DFT results

- KZnHgGaSe4 (space group I-4, No. 82): HSE06 Γ-point frequency of the computational cell's topmost phonon branch 229.7 cm⁻¹
- Mo2W2Se3S5 (space group Cm, No. 8): r2SCAN+D3(BJ) Γ-point frequency of the computational cell's topmost phonon branch 442.9 cm⁻¹, MoWSe4–MoWS4 mixing energy (P-6m2 endmembers as reference) -2.186 meV per atom
- ZnCd5O6 (space group P31m, No. 157): PBEsol Γ-point frequency of the computational cell's topmost phonon branch 491.3 cm⁻¹, ZnO–CdO mixing energy (P63mc endmembers as reference) 5.363 meV per atom
- TiGe (space group P21/m): PET-MAD-S 1.6 (machine-learned potential) Γ-point frequency of the computational cell's topmost phonon branch 303.4 cm⁻¹
- Sc2NiIr (space group Cmmm, No. 65): MACE-MPA-0 (machine-learned potential) Γ-point frequency of the computational cell's topmost phonon branch 253.8 cm⁻¹
- MnIn (space group P4/mmm, No. 123): MACE-MPA-0 (machine-learned potential) Γ-point frequency of the computational cell's topmost phonon branch 190.4 cm⁻¹
- rock-salt BaO (space group Fm-3m): PBEsol Γ-point frequency of the computational cell's topmost phonon branch 168.1 cm⁻¹
- La2O3 (space group C2/m, No. 12): PBEsol Γ-point frequency of the computational cell's topmost phonon branch 527.2 cm⁻¹
- Cu4TaNb3O12 (space group C2, No. 5): r2SCAN Γ-point frequency of the computational cell's topmost phonon branch 891.5 cm⁻¹, CuNbO3–CuTaO3 mixing energy (C2/m endmembers as reference) -1.699 meV per atom
- Sr2PbO4 (space group Pbam, No. 55): r2SCAN Γ-point frequency of the computational cell's topmost phonon branch 533.2 cm⁻¹
- MnTiF6 (space group P-1, No. 2): r2SCAN Γ-point frequency of the computational cell's topmost phonon branch 612.6 cm⁻¹, largest local spin magnetic moment μ_spin 4.392 μ_B
- KAlBiH (space group P3m1, No. 156): SevenNet-l3i5 (machine-learned potential) Γ-point frequency of the computational cell's topmost phonon branch 1238 cm⁻¹